{"compound": "second transition state in the aqueous cleavage of the Si-Si bond of SiH(OH)2-SiH3 (a cluster model of silicon) by HF2⁻", "system": "3 further explicit waters, etchant at 1 mol/L, associative path; at this point: Si-Si breaks", "method": "B3LYP-D4/C-PCM", "Si–Si distance to the leaving group [Å]": 3.188, "abs(ν_imag) [1/cm]": 119}
{"compound": "TS for gas-phase activation of Si2H6 by RhCl(CO)2 via oxidative addition to form Rh(SiH3)2Cl(CO)2", "system": "along the singlet reaction coordinate", "method": "ωB97X-D3(BJ)", "breaking-bond distance r(Si–Si) [Å]": 2.44, "Si-Si Mayer bond order (breaking bond)": 0.70, "Rh-Si distance (shorter forming bond) [Å]": 2.43, "Rh-Si Mayer bond order (shorter forming bond)": 0.46, "Rh-Si distance (longer forming bond) [Å]": 2.59, "Rh-Si Mayer bond order (longer forming bond)": 0.41}
{"compound": "first transition state in the aqueous oxidation of the Si-Si bond of SiF-Si under the dimer of a nine-atom cage cut from Si(100) and capped with H (a cluster model of silicon) by peracetic acid", "system": "3 further explicit waters, etchant at 1 mol/L, multistep oxidation; at this point: Si-O forms and H transfer", "method": "B3LYP-D4/C-PCM", "Si–Si distance to the leaving group [Å]": 2.358, "abs(ν_imag) [1/cm]": 137, "length of the partially formed Si-O bond [Å]": 2.204, "angle of the bond being formed to the leaving-group bond [deg]": 87}
{"compound": "the first intermediate in the aqueous cleavage of the Si-Si bond of Si(SiH3)(SnH3)(OH)-SiH3 (a cluster model of SiGeSn) by F⁻", "system": "3 further explicit waters, etchant at 1 mol/L, associative path; at this point: adduct", "method": "B3LYP-D4/C-PCM", "Si–Si distance to the leaving group [Å]": 2.341, "d(Si–F) of the new bond [Å]": 1.780, "bond angle between the newly attached and departing groups [deg]": 96}
{"compound": "TS for gas-phase activation of Si2H6 by Ir(CH2CHCH2)(CO)2 via oxidative addition to form Ir(CH2CHCH2)(SiH3)2(CO)2", "system": "along the singlet reaction coordinate", "method": "ωB97X-D3(BJ)", "breaking-bond distance r(Si–Si) [Å]": 2.37, "Si-Si Mayer bond order (breaking bond)": 0.92, "Ir-Si distance (shorter forming bond) [Å]": 2.91, "Ir-Si Mayer bond order (shorter forming bond)": 0.16, "Ir-Si distance (longer forming bond) [Å]": 2.98, "Ir-Si Mayer bond order (longer forming bond)": 0.12}
{"compound": "third transition state in the aqueous cleavage of the Si-Si bond of SiH(SiH3)2-SiH3 (a cluster model of silicon) by water (helped by NH3)", "system": "3 further explicit waters, etchant at 1 mol/L, associative path; at this point: H transfer", "method": "B3LYP-D4/C-PCM", "Si–Si distance to the leaving group [Å]": 4.010, "abs(ν_imag) [1/cm]": 985}
{"compound": "third intermediate in the aqueous oxidation of the Si-Si bond of Si(SiH3)F2-SiH3 (a cluster model of silicon) by HO2⁻", "system": "3 further explicit waters, etchant at 1 mol/L, multistep oxidation; at this point: adduct", "method": "B3LYP-D4/C-PCM", "Si–Si distance to the leaving group [Å]": 2.359, "d(Si–O) of the new bond [Å]": 1.807, "bond angle between the newly attached and departing groups [deg]": 94}
{"compound": "the first transition state in the aqueous cleavage of the Si-Si bond of Si(OH)3-SiH3 (a cluster model of silicon) by HO2⁻ (keeping its O-O bond)", "system": "3 further explicit waters, etchant at 1 mol/L, associative path; at this point: Si-O forms", "method": "B3LYP-D4/C-PCM", "Si–Si distance to the leaving group [Å]": 2.329, "abs(ν_imag) [1/cm]": 85, "length of the partially formed Si-O bond [Å]": 2.390, "angle of the bond being formed to the leaving-group bond [deg]": 75}
{"compound": "Si(OSiH3)3-SiH3 in an aqueous medium", "system": "starting species, no attack yet on the dash-marked bond", "method": "B3LYP-D4/C-PCM", "Si–Si distance to the leaving group [Å]": 2.328}
{"compound": "first transition state in the aqueous oxidation of the Si-Si bond of Si(OH)-Si across the dimer of a nine-atom cage cut from Si(100) and capped with H (a cluster model of silicon) by HO2⁻", "system": "3 further explicit waters, etchant at 1 mol/L, multistep oxidation; at this point: Si-O forms", "method": "B3LYP-D4/C-PCM", "Si–Si distance to the leaving group [Å]": 2.379, "abs(ν_imag) [1/cm]": 103, "length of the partially formed Si-O bond [Å]": 2.350, "angle of the bond being formed to the leaving-group bond [deg]": 79}
{"compound": "gaseous Si(SiMe3)(NMe2)3", "method": "PBE0-D3(BJ)", "Si-Si distance (centre to ligand) [Å]": 2.360, "Si-N bond length (central atom to ligand) [Å]": 1.726, "intrinsic atomic orbital charge on the central Si [e]": 1.14}
{"compound": "first intermediate in the aqueous cleavage of the Si-Si bond of SiH-Si across the dimer of a nine-atom cage cut from Si(100) and capped with H (a cluster model of silicon) by F⁻", "system": "3 further explicit waters, etchant at 1 mol/L, associative path; at this point: adduct", "method": "B3LYP-D4/C-PCM", "Si–Si distance to the leaving group [Å]": 2.376, "d(Si–F) of the new bond [Å]": 1.908, "bond angle between the newly attached and departing groups [deg]": 87}
{"compound": "first transition state in the aqueous cleavage of the Si-Si bond of SiHF2-SiH3 (a cluster model of silicon) by water", "system": "3 further explicit waters, in pure water, associative path; at this point: Si-O forms and 2 H transfers", "method": "B3LYP-D4/C-PCM", "Si–Si distance to the leaving group [Å]": 2.359, "abs(ν_imag) [1/cm]": 498, "length of the partially formed Si-O bond [Å]": 1.819, "angle of the bond being formed to the leaving-group bond [deg]": 92}
{"compound": "first transition state in the aqueous oxidation of the Si-Si bond of SiH2(SiH3)-SiH3 (a cluster model of silicon) by H2O2", "system": "3 further explicit waters, etchant at 1 mol/L, multistep oxidation; at this point: Si-O forms and 2 H transfers", "method": "B3LYP-D4/C-PCM", "Si–Si distance to the leaving group [Å]": 2.357, "abs(ν_imag) [1/cm]": 670}
{"compound": "the second intermediate in the aqueous cleavage of the Si-Si bond of Si(OH)3-SiH3 (a cluster model of silicon) by HF2⁻ with NH4⁺", "system": "3 further explicit waters, etchant at 1 mol/L, its parts already together, associative path; at this point: with the bond broken and a new group on the center", "method": "B3LYP-D4/C-PCM", "Si–Si distance to the leaving group [Å]": 4.144, "d(Si–F) of the new bond [Å]": 1.615, "bond angle between the newly attached and departing groups [deg]": 81}
{"compound": "first transition state in the aqueous cleavage of the Si-Si bond of Si(SiH3)F2-SiH3 (a cluster model of silicon) by HF with acetic acid", "system": "3 further explicit waters, etchant at 1 mol/L, its parts already together, associative path; at this point: Si-F forms and 2 H transfers", "method": "B3LYP-D4/C-PCM", "Si–Si distance to the leaving group [Å]": 2.343, "abs(ν_imag) [1/cm]": 181, "length of the partially formed Si-F bond [Å]": 2.300, "angle of the bond being formed to the leaving-group bond [deg]": 80}
{"compound": "the first transition state in the aqueous cleavage of the Si-Si bond of Si(AsH2)(SiH3)(OH)-SiH3 (a cluster model of silicon with arsenic) by water", "system": "3 further explicit waters, in pure water, direct path with no adduct; at this point: Si-O forms, Si-Si breaks and H transfer", "method": "B3LYP-D4/C-PCM", "Si–Si distance to the leaving group [Å]": 3.391, "abs(ν_imag) [1/cm]": 76, "length of the partially formed Si-O bond [Å]": 1.708, "angle of the bond being formed to the leaving-group bond [deg]": 170}
{"compound": "first transition state in the aqueous oxidation of the Si-Si bond of SiF-Si at a corner of a ten-atom cage cut from silicon and capped with H, as on a (111) face (a cluster model of silicon) by HO2⁻", "system": "3 further explicit waters, etchant at 1 mol/L, multistep oxidation; at this point: Si-O forms and H transfer", "method": "B3LYP-D4/C-PCM", "Si–Si distance to the leaving group [Å]": 2.347, "abs(ν_imag) [1/cm]": 424, "length of the partially formed Si-O bond [Å]": 2.306, "angle of the bond being formed to the leaving-group bond [deg]": 86}
{"compound": "first transition state in the aqueous cleavage of the Si-Si bond of Si(SiH3)(OH)2-SiH3 (a cluster model of silicon) by OH⁻", "system": "3 further explicit waters, etchant at 1 mol/L, associative path; at this point: Si-O forms", "method": "B3LYP-D4/C-PCM", "Si–Si distance to the leaving group [Å]": 2.347, "abs(ν_imag) [1/cm]": 43, "length of the partially formed Si-O bond [Å]": 2.501, "angle of the bond being formed to the leaving-group bond [deg]": 77}
{"compound": "the second intermediate in the aqueous cleavage of the Si-Si bond of Si(SiH3)2(OH)-SiH3 (a cluster model of silicon) by F⁻", "system": "1 further explicit water, etchant at 1 mol/L, associative path; at this point: with the bond broken and a new group on the center", "method": "B3LYP-D4/C-PCM", "Si–Si distance to the leaving group [Å]": 4.056, "d(Si–F) of the new bond [Å]": 1.648, "bond angle between the newly attached and departing groups [deg]": 105}
{"compound": "second transition state in the aqueous oxidation of the Si-Si bond of SiH2(OH)-Si(GeH3)3 (a cluster model of SiGe) by peracetic acid", "system": "3 further explicit waters, etchant at 1 mol/L, multistep oxidation; at this point: Si-O forms, Si-Si breaks and O-O breaks", "method": "B3LYP-D4/C-PCM", "Si–Si distance to the leaving group [Å]": 2.423, "abs(ν_imag) [1/cm]": 355}
{"compound": "intermediate in the aqueous cleavage of the Si-Si bond of SiH(SiH3)2-SiH3 (a cluster model of silicon) by HF2⁻ with NH4⁺", "system": "3 further explicit waters, etchant at 1 mol/L, its parts already together, associative path; at this point: adduct", "method": "B3LYP-D4/C-PCM", "Si–Si distance to the leaving group [Å]": 2.464, "d(Si–F) of the new bond [Å]": 1.948, "bond angle between the newly attached and departing groups [deg]": 175}
{"compound": "first transition state in the aqueous oxidation of the Si-Si bond of Si(BH3⁻)(SiH3)(OH)-SiH3 (a cluster model of silicon with boron) by HO2⁻", "system": "3 further explicit waters, etchant at 1 mol/L, multistep oxidation; at this point: Si-O forms", "method": "B3LYP-D4/C-PCM", "remark": "continuum solvation is poor at so high a charge", "Si–Si distance to the leaving group [Å]": 2.360, "abs(ν_imag) [1/cm]": 61}
{"compound": "intermediate in the aqueous cleavage of the Si-Si bond of SiH(SiH3)2-SiH3 (a cluster model of silicon) by HO2⁻ (keeping its O-O bond)", "system": "3 further explicit waters, etchant at 1 mol/L, associative path; at this point: adduct", "method": "B3LYP-D4/C-PCM", "Si–Si distance to the leaving group [Å]": 2.341, "d(Si–O) of the new bond [Å]": 1.994, "bond angle between the newly attached and departing groups [deg]": 93}
{"compound": "second transition state in the aqueous cleavage of the Si-Si bond of Si(SiH3)(OH)2-SiH3 (a cluster model of silicon) by OH⁻ with N(CH3)4⁺", "system": "3 further explicit waters, etchant at 1 mol/L, its parts already together, associative path; at this point: Si-Si breaks", "method": "B3LYP-D4/C-PCM", "Si–Si distance to the leaving group [Å]": 2.951, "abs(ν_imag) [1/cm]": 87}
{"compound": "the second transition state in the aqueous cleavage of the Si-Si bond of Si(OH)3-SiH3 (a cluster model of silicon) by F⁻", "system": "no further explicit waters, etchant at 1 mol/L, associative path; at this point: Si-Si breaks", "method": "B3LYP-D4/C-PCM", "Si–Si distance to the leaving group [Å]": 3.205, "abs(ν_imag) [1/cm]": 104}
{"compound": "aqueous SiH2(OH)-SiH2BH3⁻", "system": "starting species, no attack yet on the dash-marked bond", "method": "B3LYP-D4/C-PCM", "remark": "continuum solvation is poor at so high a charge", "Si–Si distance to the leaving group [Å]": 2.347}
{"compound": "the second transition state in the aqueous cleavage of the Si-Si bond of Si(OH)3-SiH2OH (a cluster model of silicon) by water", "system": "3 further explicit waters, in pure water, associative path; at this point: H transfer", "method": "B3LYP-D4/C-PCM", "Si–Si distance to the leaving group [Å]": 2.361, "abs(ν_imag) [1/cm]": 428}
{"compound": "second transition state in the aqueous oxidation of the Si-Si bond of SiH2(OH)-SiH2BH3⁻ (a cluster model of boron-doped silicon) by HO2⁻", "system": "3 further explicit waters, etchant at 1 mol/L, multistep oxidation; at this point: Si-O forms, Si-Si breaks, O-O breaks and H transfer", "method": "B3LYP-D4/C-PCM", "remark": "continuum solvation is poor at so high a charge", "Si–Si distance to the leaving group [Å]": 2.443, "abs(ν_imag) [1/cm]": 504}
{"compound": "the first transition state in the aqueous oxidation of the Si-Si bond of SiH2(OH)-SiH3 (a cluster model of silicon) by HO2⁻", "system": "3 further explicit waters, etchant at 1 mol/L, multistep oxidation; at this point: Si-O forms", "method": "B3LYP-D4/C-PCM", "Si–Si distance to the leaving group [Å]": 2.345, "abs(ν_imag) [1/cm]": 66, "length of the partially formed Si-O bond [Å]": 2.290, "angle of the bond being formed to the leaving-group bond [deg]": 78}
{"compound": "second intermediate in the aqueous cleavage of the Si-Si bond of Si(SiH3)2(OH)-SiH3 (a cluster model of silicon) by OH⁻ with N(CH3)4⁺", "system": "3 further explicit waters, etchant at 1 mol/L, its parts already together, associative path; at this point: with the bond broken and a new group on the center", "method": "B3LYP-D4/C-PCM", "Si–Si distance to the leaving group [Å]": 4.091}
{"compound": "the gas-phase silylation SiH2Cl2 + SiHCl3 → SiH2ClSiCl3 + HCl", "method": "ωB97X-D3(BJ)", "Si-Si distance (new bond in the first product) [Å]": 2.32, "Si-Si Mayer bond order (new bond in the first product)": 0.91, "Hirshfeld charge of the reaction-site Si atom in the first product [e]": 0.25, "d(H–Cl) of the new bond in the second product [Å]": 1.28, "Mayer's bond order for the new hydrogen-chlorine bond in the second-listed product": 0.99}